Calculated properties

At the GGA-PBEsol level, the (0 0 1) surface of ordered Ge₀.₂Si₀.₈ in #141 (slab thickness 13.7 Å, H-passivated) shows an ionization potential (IP) of 4.81 eV.